Simulation summary

AlO4P (I-4), -2% biaxial strain in the (001) plane by HSE06@PBE → calculated smallest valence-to-conduction band gap at the same k-point 7.767 eV
HfLi8O6 (R-3), +1% uniaxial strain along [0001] by DFT-PBE → average strain perpendicular to the loading direction -0.229 %
AsGa2In3N6 (P3m1) by PET-OMAD-S (machine-learned potential) → bulk elastic modulus 136 GPa
PbSnSSe (R3m), +4.5% shear strain between [1-100] and [0001] by PET-OMat-S (machine-learned potential) → energy relative to the unstrained structure 5.512 meV per atom, shear stress σs 1.511 GPa